Compound	Space group	Case	Functional	Remark	Result
gas-phase reaction Ti(NHtBu)(OMe)3 → Ti(NH2)(OMe)3 + Me2C=CH2	-	-	r²SCAN-D4//PBE0-D3(BJ)	not checked against measurements	ΔH‡_298K for a single step 271.2 kJ/mol
bare a-InGaZnO4	-	Ti atom (bonded to 4 Cl, and to 2 O of the surface) of intact adsorbed TiCl4, surface coverage 0.86 nm⁻²	r²SCAN+rVV10	one small patch, and a learned potential made the glass	shortest Ti-Cl bond distance 2.20 Å; length of the longest titanium–chlorine bond 2.54 Å; minimum Ti–O bond distance to the substrate 1.86 Å; maximum bond length r_max(Ti–O_surf) 2.12 Å; perpendicular height above the outermost heavy atom of the adsorbate-free substrate 0.4 Å
aqueous cleavage of the Si-N bond of Si(NHSiH3)2F-NHSiH3 (a cluster model of silicon nitride) by HO2⁻ (keeping its O-O bond)	-	3 additional explicit H₂O, etchant at 1 mol L⁻¹, associative reaction path	ωB97M-V/SMD//B3LYP-D4	this method missed its lab check; ωB97M-V's Si-N barriers are far below those from measured etch rates	gas-phase ΔEel part of the activation Gibbs energy at 25 °C 119.6 kJ/mol; contribution of implicit solvation to the free energy of activation at 25 °C -60.0 kJ/mol; zero-point correction to the Gibbs free energy barrier at 25 °C -12.2 kJ/mol; thermal correction to ΔH‡ at 25 °C (ZPE not included) 3.8 kJ/mol; entropy term (-TΔS) of the free energy barrier at 25 °C -11.3 kJ/mol
zinc-blende GeSi	F-43m	B on Ge's site	DFT (r2SCAN)	-	Bader charge of the B atom in charge state -1 -1.18 e
SrCd2Ga2	I4/mmm	r2SCAN lattice parameters and atomic positions	LAK + Boltzmann transport with a constant relaxation time	the same calculation in r2SCAN missed its lab check on Hall coefficients for a constant mean free path	ordinary Hall coefficient R0 at 295 K in a weak field parallel to a (negative for electron-like carriers) 0.682 ×10⁻¹⁰ m³/C; ordinary weak-field Hall coefficient at 295 K with the field along the c axis (negative for electron-like carriers) -0.355 ×10⁻¹⁰ m³/C; direction-averaged ordinary low-field Hall coefficient RH at 295 K (negative for electrons) 0.336 ×10⁻¹⁰ m³/C
aqueous conversion of [Fe(C4H3O6)(H2O)3] (octahedral, sextet, ligand bound by 1 alcohol O and 2 carboxyl O, protonated at alcohol O) to [Fe(C4H3O6)(H2O)4] (octahedral, sextet, ligand bound by 1 alcohol O and 1 carboxyl O, protonated at alcohol O)	-	balanced by liquid water; ligand, in any protonation state: L-tartrate	PBE0-D3(BJ)/SMD//B3LYP-D4 with no outer waters	not checked against measurements	standard Gibbs energy change (ΔG°, 25 °C) 15.7 kJ/mol
aqueous cleavage of the Si-O bond of Si(CH=CH2)(OH)2-OSiH3 (a cluster model of a low-k film or a silane's monolayer) by HF	-	3 additional explicit H₂O, etchant at 1 mol L⁻¹, associative reaction path	ωB97M-V/SMD//B3LYP-D4	this method missed its lab check	gas-phase ΔEel part of the activation Gibbs energy at 25 °C 26.7 kJ/mol; contribution of implicit solvation to the free energy of activation at 25 °C -33.2 kJ/mol; zero-point correction to the Gibbs free energy barrier at 25 °C 5.4 kJ/mol; thermal correction to ΔH‡ at 25 °C (ZPE not included) -3.0 kJ/mol; entropy term (-TΔS) of the free energy barrier at 25 °C 57.5 kJ/mol
polar Pca2₁ Hf0.5Zr0.5O2 containing Gd on 6.25% of cation sites together with compensating O-site vacancies on 1.56% of O sites	-	(001) film, biaxial strain ε = +3%, one Hf15Zr15Gd2O63 quasirandom cell, lowest-lying unconstrained +P to −P path found, 32 f.u.	DFT-PBEsol	not checked against measurements; the path passes a structure below both polar states; its saddle is one of uniform reversal	polarization switching barrier 18.1 meV per formula unit
non-crystalline Ga-Zn oxide of metal composition Ga:Zn = 1:2	-	Ga atom (neighbours O at 1.85, 1.93, 1.97 and 1.99 Å; H at 1.95 Å; nearest metal Zn at 2.90 Å; 1.95 Å from the defect) at interstitial H (charge 0; as H on metal; nearest metals Zn at 1.7 Å, Ga at 1.9 Å, Ga at 2.7 Å, Zn at 2.9 Å and Ga at 2.9 Å)	LAK on r²SCAN geometries	a learned potential made the glass; the structure isn't a minimum in HSE06; this form is never the stable one in HSE06	local s spin magnetization inside the PAW sphere -0.006 electrons; p component of the local spin magnetization in the PAW sphere -0.005 electrons; d-projected spin population within the atomic PAW sphere 0.011 electrons
Cu on W's site in amorphous W2N	-	mean over sites	RPBE on r²SCAN geometries	not checked against measurements; a learned potential made the glass; sites were chosen for an easy hop of the host's atom	E_bind to an adjacent W vacancy (> 0 for attraction) -0.10 eV
dissociative attachment of a free electron to LaF2 (gas phase, products LaF⁻ and F)	-	-	B2GP-PLYP-D3(BJ)//ωB97X-D3(BJ)	not checked against measurements; spin-contaminated	thermochemical threshold Eth(0 K) 5.92 eV
Si	Fd-3m	Ga on Si's site at the intrinsic stacking fault on (111), charge 0, with its carrier, as in a heavily doped crystal	r²SCAN (VASP)	not checked against measurements; may be wrong, to judge by measurements	ΔE_seg (site adjacent to the fault plane, nearest position, negative = segregation favored) -0.119 eV
amorphous HfO2 bearing 6.7 OH groups per square nanometer	-	reacted XeF2 (split into Xe (with no bond to the surface) and 2 × F (on Hf)), surface coverage 0.84 nm⁻²	r²SCAN on r²SCAN+rVV10 geometries	one small patch, and a learned potential made the glass; other products may be lower	vacuum-level shift upon adsorption (vs. the adsorbate-free surface) 0.53 eV
amorphous phase of In-Ga-Zn-O with 5:1:6 cation stoichiometry	-	In atom (bonded to 6 O; 2.37 Å from the defect) at an O vacancy holding two H (charge +2; as one H on metal and a hydroxyl; the missing O was bonded to 1 In and 3 Zn; nearest metals Zn at 1.8 Å, In at 2.0 Å, Zn at 2.4 Å, Zn at 2.4 Å and In at 3.6 Å)	DFT (r2SCAN)	not checked against measurements; a learned potential made the glass; includes a lasting rearrangement of the glass; without the cell's charged background, about 0.2 eV higher per unit of positive charge; with the core hole its sign may differ	initial-state indium 1s core-electron binding energy minus its mean value in the film without defects 0.00 eV; initial-state In 1s core-level shift (CLS) from the same atom's binding energy in the pristine structure -0.12 eV
Ge(SiH3)2F-H + H2O2 reaction (aqueous Ge-H oxidation, cluster model of SiGe)	-	3 further explicit waters, etchant at 1 mol/L, a second alternative to the lowest path found, multistep oxidation	ωB97M-V/SMD//B3LYP-D4	this method missed its lab check; rough, as a constrained structure stands in for a saddle; a closed shell was kept, though an open one is lower; probably too high, as this functional overestimates saddles with a long O-O bond; ωB97M-V's barriers for Ge and SiGe are far above those from measured etch rates	Δ‡G at 25 °C (greatest increase from the reactants or any preceding local minimum) 167.5 kJ/mol
the gas-phase dissociation HfCl(NH3)⁺ → Hf(NH3) + Cl⁺	-	-	ωB97M-V//ωB97X-D3(BJ)	not checked against measurements; spin-contaminated	E_diss at 0 K 12.80 eV
non-crystalline Ga-Zn oxide of metal composition Ga:Zn = 5:1	-	O atom (bonded to 1 Ga and 3 Zn; 3.79 Å from the defect) at an O vacancy holding one H (charge -1; as H on metal; the missing O was bonded to 2 Ga and 2 Zn; nearest metals Ga at 1.4 Å, Ga at 1.7 Å, Ga at 2.1 Å, Ga at 3.0 Å and Ga at 3.6 Å)	HSE06 on r²SCAN geometries	such values missed their lab check; a learned potential made the glass; metals trap two of the electrons, and in HSE06 such forms are almost never as stable as charge +1	¹⁷O quadrupolar coupling constant C_Q -2.92 MHz
the aqueous reaction CH3C(O)OOH + H16GeSi9 (SMILES [SiH2]1[SiH]2[SiH2][SiH]3[SiH2][SiH]1[SiH2][GeH]([SiH2]2)[SiH2]3) → CH3COOH + H16GeOSi9 (SMILES [O]1[SiH2][SiH]2[SiH2][SiH]3[SiH2][SiH]([SiH2]2)[SiH2][GeH]1[SiH2]3)	-	undissociated molecules at 1 mol/L in pure water, no explicit solvent	r²SCAN-D4/SMD//B3LYP-D4	checked against only a few measurements	Gibbs free energy of reaction at 25 °C -380.3 kJ/mol
SiF adlayer on Si-terminated C54-TiSi2(111)	-	periodic surface cell of 1.36 square nanometres	rev-vdW-DF2	the surface itself rearranges; lies above a mixture of thinner and denser layers in rev-vdW-DF2	work function of the adsorbate-covered surface at 2.9 per nm² 5.39 eV; average Bader charge per adsorbate at a coverage of 2.9 nm⁻² -0.20 e; work function of the adsorbate-covered surface at 10.3 per nm² 6.54 eV; average Bader charge per adsorbate at a coverage of 10.3 nm⁻² -0.10 e
gas-phase reaction Al(CH3)ClI → AlI + CH3Cl	-	-	CCSD(T)//PBE0-D3(BJ)	not checked against measurements	298 K enthalpy of reaction 290.8 kJ/mol
gaseous Mo(C4H6)(CO)	-	name: (butadiene)(carbonyl)molybdenum	ωB97M-V//ωB97X-D3(BJ)	a ground state's spin is unsure	energy of the optimised cation relative to the vertically ionised molecule -0.31 eV; change in anion energy upon geometry optimization from the neutral structure -0.04 eV
B/Gd co-substituted wurtzite AlN with cation-site fractions of 8.33% B and 8.33% Gd	-	no applied stress, one SQS realization with cell contents Al40B4Gd4N48	DFT (LDA)	the same calculation in r2SCAN+rVV10 missed its lab check	squared thickness-mode coupling factor k_t² 8.3 %
one Au atom on free-standing monolayer h-BN with a four-atom hole (one N and its three neighbours) whose 6 rim atoms each carry one H	-	-	rev-vdW-DF2 on r²SCAN+rVV10 geometries	the same calculation in r2SCAN+rVV10 missed its lab check	E_ads at the most favorable site, referenced to the isolated atom, positive for binding 0.50 eV; transition-state energy for penetration relative to the free atom 0.66 eV; ΔE at the most stable site, relative to an adatom on the defect-free sheet -0.13 eV; energy relative to an adatom on the pristine sheet at the transition state for passing through 1.03 eV
gaseous SiCl(OMe)3	-	name: chlorotrimethoxysilane	ωB97M-V//ωB97X-D3(BJ)	-	energy of the optimised cation relative to the vertically ionised molecule -0.81 eV